Formula	Symmetry	Case	Method	Remark	Result
Mg2Sc2Ag3	R-3m	-	r2SCAN	-	density of electronic states g(E) within roughly 0.2 eV on either side of the Fermi level 0.505 states/eV per atom
ordered Ta1.5Nb2.5Au	Amm2	at 4 gigapascals	vdW-DF-cx	-	density of electronic states g(E) within roughly 0.2 eV on either side of the Fermi level 0.904 states/eV per atom
Au2ZnGe	Fm-3m	-	HSE06	-	density of electronic states g(E) within roughly 0.2 eV on either side of the Fermi level 0.394 states/eV per atom; avg. Fermi velocity vF 9.888 10⁵ m/s
CaAl3Au4	P4/mmm	-	r2SCAN	-	density of electronic states g(E) within roughly 0.2 eV on either side of the Fermi level 0.312 states/eV per atom
Ti4CoPd	P4/mmm	-	rev-vdW-DF2	-	density of electronic states g(E) within roughly 0.2 eV on either side of the Fermi level 0.784 states/eV per atom; near-EF spin polarization 1.99 %; maximum site-projected spin moment 0.481 μ_B
ordered K0.5Na0.5InSi	P4mm	-	LAK	doubtful	density of electronic states g(E) within roughly 0.2 eV on either side of the Fermi level 0.148 states/eV per atom
tin triphosphide	Pmm2	in the unit cell of SnAs3	HSE06	-	density of electronic states g(E) within roughly 0.2 eV on either side of the Fermi level 0.292 states/eV per atom
In2GaSb3	P3m1	-	LDA	-	density of electronic states g(E) within roughly 0.2 eV on either side of the Fermi level 0.038 states/eV per atom